DFT results

a 3-atom Pd cluster on graphene, lowest flat-lying form by r2SCAN+rVV10 => shortest Pd-Pd bond length in the cluster 2.69 Å, d_min(C_surf) 2.13 Å, total Bader charge of the cluster 0.37 e, cluster net spin magnetic moment from Hirshfeld analysis 0.0 Bohr magnetons, E_adh (vs. isolated cluster at its as-adsorbed geometry, positive if bound) 2.24 eV
TiN (Fm-3m, cubic), (110)[1-10] shear with a fixed superimposed hydrostatic pressure of 4 GPa, other stresses relaxed to their hydrostatic values, stress and strain in excess of the hydrostatic preload by r2SCAN (remark: past the first instability in r2SCAN) => enthalpy of deformation (14% strain in shear) 135.0 meV per atom, enthalpy of deformation (17.5% strain in shear) 198.9 meV per atom, enthalpy of deformation (21% strain in shear) 265.6 meV per atom, enthalpy of deformation (24.5% strain in shear) 332.1 meV per atom, enthalpy of deformation (28% strain in shear) 396.6 meV per atom
a-GaZnO (Ga:Zn = 1:5), Zn atom (neighbours O at 1.91, 1.98 and 2.05 Å; nearest metal Zn at 2.81 Å; 2.03 Å from the defect) with the most spin in its sphere at an O vacancy holding one H (charge 0; as H on metal; the missing O was bonded to 5 Zn; nearest metals Zn at 2.0 Å, Zn at 2.2 Å, Zn at 2.2 Å, Zn at 2.4 Å and Zn at 2.4 Å) by LAK on r2SCAN geometries (remark: a learned potential made the glass; it may ionize in a larger cell; this form is never the stable one in HSE06) => s contribution to the local spin moment in the PAW sphere 0.077 electrons, on-site p spin magnetisation within the PAW radius 0.060 electrons, d contribution to the atomic spin moment inside the PAW sphere 0.004 electrons
the reaction AlHF* → AlF* + H* on Al/Ir-terminated IrAl(110) by harmonic transition-state theory on optB88-vdW//rev-vdW-DF2 (remark: the same calculation in rev-vdW-DF2 missed its lab check on barriers; a bond is so stretched that an adsorbate may be little more than its pieces) => 200 °C forward rate constant, log10(k/s⁻¹) 12.1, 300 °C forward rate constant, log10(k/s⁻¹) 12.3, 400 °C forward rate constant, log10(k/s⁻¹) 12.4
Ga2Cl6 on hydroxylated α-Al2O3(0001) with 15.3 bridging OH per nm², coverage 0.73 per nm², reacted: split into 2 × GaCl3 (on O), 2 Ga-Cl bonds opened by rev-vdW-DF2//r2SCAN+rVV10 (remark: not checked against measurements; other products may be lower) => reactive adsorption energy E_ads vs. gas-phase adsorbate (more negative = stronger binding) -2.44 eV
(000-1)-oriented 4H-SiC with its surface capped by H atoms, neutral Ge atom on Si's site, simulation box cross-sectional area: 0.98 nm2 by r2SCAN+rVV10 => change in the cell's outward dipole (with Ge in the second atomic layer, from the slab with Ge in the sixth atomic layer) 0.01 e Å, change in the cell's outward dipole (with Ge in the fourth atomic layer, from the slab with Ge in the sixth atomic layer) 0.00 e Å
amorphous In-Ga oxide (In:Ga = 1:1), O atom (neighbours Ga at 1.83 Å (which has 4 O), Ga at 1.92 Å (3 O), In at 2.14 Å (4 O); 2.86 Å from the defect) at an O vacancy (charge +1; the missing O was bonded to 3 Ga; nearest metals Ga at 1.9 Å, Ga at 2.2 Å, Ga at 2.2 Å, Ga at 3.3 Å and In at 3.3 Å) by HSE06 on r2SCAN geometries (remark: a learned potential made the glass; it may ionize in a larger cell; this form is never the stable one in HSE06) => s contribution to the local spin moment in the PAW sphere 0.010 electrons, on-site p spin magnetisation within the PAW radius 0.032 electrons
single Sb atom on free-standing monolayer 1H-WSe2 with one Se of the top layer substituted by O, relaxed adsorption geometry, approach from above, periodic sheet of 81 atoms by HSE06+rVV10 on r2SCAN+rVV10 geometries => top filled electronic level, measured from the vacuum level on the side where the atom sits -5.63 eV, LUMO energy referenced to vacuum at the atom-bearing face -3.60 eV
Ir(111), with a quarter layer of O in fcc hollows (2×2), Co atom (bonded to H, 5 C and Co) of intact adsorbed dicobalt hexacarbonyl tert-butylacetylene, coverage 0.98 per nm² by r2SCAN ΔSCF on r2SCAN+rVV10 geometries (remark: its lab check passed, but had no case like this; its calibration, in a metal, may not carry over; at best metastable, as a reacted form is lower; less sure for a transition metal in a compound) => Co 2p3/2 binding energy (referenced to the Fermi level, calibrated to one measured line) 780.35 eV
clean Ge(001)-(2×1) apart from the reaction site, reaction BCl2* → BCl* + Cl* (decomposition of an adsorbed fragment; the group's Cl moves to a surface Ge atom that is two bonds from its site, and its B atom bonds to a surface Ge atom that is two bonds from its site) at the two atoms of one dimer (Ge-BCl2 and Ge-Cl), slab model with a 2.56 nm² lateral cell by rev-vdW-DF2//r2SCAN+rVV10 (remark: r2SCAN+rVV10 missed its lab check on barriers) => activation energy barrier (Ea) 1.19 eV, activation energy for the back reaction 0.58 eV
β-Si3N4, point defect H_i, in the lowest-energy configuration along its migration path by r2SCAN (remark: not checked against measurements) => relaxation volume for q = +1, EF at the VBM 2.0 Å³, relaxation volume at charge +1, Fermi level at the bottom of the conduction band 4.3 Å³
3C-SiC (F-43m), Ca on Si's site, charge +1, 3 unpaired electrons, no free-carrier scattering, 1e20 defects/cm³, 300 K, relaxation-time approximation by HSE06 (partly with r2SCAN force constants) + T-matrix and Boltzmann transport (remark: the same calculation in r2SCAN missed its lab check on dopants that give free carriers; the defect's scattering is probably a little low; leaves out scattering by the defect's spin or reorientation; may not be converged in the phonon mesh; from a small supercell, whose images affect the defect strongly) => phonon frequency at 50% cumulative lattice thermal conductivity 5.8 THz, phonon mean free path at 50% cumulative thermal conductivity 160 nm
Y- and Ta-codoped o-Hf0.5Zr0.5O2 (Pca2₁), Y at 3.12% and Ta at 3.12% of the cation sublattice, fully relaxed Hf15Zr15YTaO64 supercell, one special quasi-random structure by r2SCAN => mean static dielectric constant at fixed strain 24.0, low-frequency dielectric constant along [100], the long axis, at constant strain 20.8, ε22^S (static) 26.2, ε33^S (static, polar axis c) 25.0
bixbyite In2O3, point defect Fe_i, μi = μi(pure element) for every species by r2SCAN with HSE06 band edges (remark: a lower state may be missing; an unsure finite-size correction; not checked against measurements) => defect formation energy at mid-gap -0.56 eV, favoured charge state with the Fermi energy at the middle of the band gap 3 e
TiSi2 (Fddd, orthorhombic), unsupported nanowire of diameter 1 nm with its axis along [001], made, axes chosen so that a < b < c, 48-atom Ti16Si32 repeat unit by r2SCAN => N_broken/N_bulk for bonds no longer than 3.06 Å in the ideal cut 27 %, undercoordinated atom fraction (as cut, before relaxation) 75 %
NiSi2 (Fm-3m, cubic), freestanding 0.62 nm (111) film, slab of 6 atomic layers cleaved to leave Si 0.78 Å above the underlying Ni plane on each face, upper face carrying an ordered array of 8 F adatoms per nm² by RPBE on rescaled r2SCAN geometries (remark: not checked against measurements) => adsorption energy per F atom relative to ½ F2 (negative = bound, no ZPE) -3.79 eV